Formula & System & Functional & Remark & Result \\
\hline
InP(110) (bare) & band of the antisymmetric deformation of CH3 bonded to N (3 modes per cell) at the reacting site after the step SiMe3(NMe2) → SiMe3* + NMe2*, slab model with a cell area of 1.5 nm² & PBEsol & not checked against measurements; the product may have lower forms & integrated IR absorption intensity per cell, polarised along the surface normal 4.5 km/mol \\
(NH2 + H)/AlN(10-10) at full coverage (one NH2 atop each surface Al, one H atop each surface N) & band of the symmetric N-H stretch of NH2 bonded to Hf (2 modes per cell) at the reacting site after the step N-H* + N-Hf(NH2)3* → (N)2Hf(NH2)2* + NH3 (earlier: HfCl4 binds at N-H and loses Cl as HCl, then NH3 replaces the grafted group's Cl with NH2, releasing HCl (three times)), slab model with a cell area of 0.9 nm² & rev-vdW-DF2 & not checked against measurements; the product may have lower forms & integrated IR absorption intensity per cell, polarised along the surface normal 0.0 km/mol \\
H/Ge(110) (H-capped everywhere but the reacting site) & band of the Ge-H stretch of GeH bonded to three Ge (2 modes per cell) beside the reacting site before the step B2H6(g) → BH3* + BH3(g) (at two bonded surface atoms (bare Ge and bare Ge)), slab model with a cell area of 1.4 nm² & PBEsol & not checked against measurements & integrated IR absorption intensity per cell, polarised along the surface normal 26 km/mol \\
p(2×2)-O on Ir(111) at a quarter monolayer in fcc hollows & band of the antisymmetric Pt-C stretch of CH bonded to two C and Pt (mixed with the skeletal bend at CH bonded to two C and Pt; one mode per cell) at the reacting site after the step Pt(MeCp)Me3 → C9H15Pt* + H* (Pt(MeCp)Me3 dissociates at a C-H bond of the ring's methyl), slab model with a cell area of 1.0 nm² & rev-vdW-DF2 & not checked against measurements; the product may have lower forms & integrated IR absorption intensity per cell, polarised along the surface normal 0.2 km/mol \\
α-cristobalite SiO2(101) with 4.9 single silanols per nm² & band of the symmetric C-H stretch of CH3 bonded to O (3 modes per cell) at the reacting site before the step O-Hf(OMe)3* + H2S → O-Hf(OMe)2(SH)* + MeOH (earlier: Hf(OMe)4 monomer binds at O-H and loses OMe as MeOH), 1.6 nm² cell & PBEsol & not checked against measurements; rough, from few k-points & integrated IR absorption intensity per cell, summed over both in-plane polarisations 130 km/mol \\
bare Ru(0001) & band of the antisymmetric W-F stretch of F bonded to Ru and W (the higher in wavenumber of 2 such; one mode per cell) at the reacting site after the step WF6 → WF5* + F*, 1.0 nm² cell & PBEsol & not checked against measurements; the product may have lower forms & integrated IR absorption intensity per cell, polarised along the surface normal 0.0 km/mol \\
InAs(110) (bare) & band of the antisymmetric Si-C stretch of CH3 bonded to Si (mixed with the rock of CH3 bonded to Si; one mode per cell) at the reacting site after the step SiMe3(NMe2) → SiMe3* + NMe2*, slab model with a cell area of 1.6 nm² & r²SCAN+rVV10 & not checked against measurements; the product may have lower forms & integrated IR absorption intensity per cell, polarised along the surface normal 0.6 km/mol \\
β-Si3N4(0001) (NH2: 6.0 nm⁻², NH: 6.0 nm⁻²) & band of the antisymmetric N-H stretch of weakly hydrogen-bonded NH2 bonded to Si (one mode per cell) at the reacting site after the step N-H* + Hf(NEtMe)4 → N-Hf(NEtMe)3* + HNEtMe, slab model with a cell area of 1.5 nm² & PBEsol & not checked against measurements; the product may have lower forms & integrated IR absorption intensity per cell, polarised along the surface normal 0.8 km/mol \\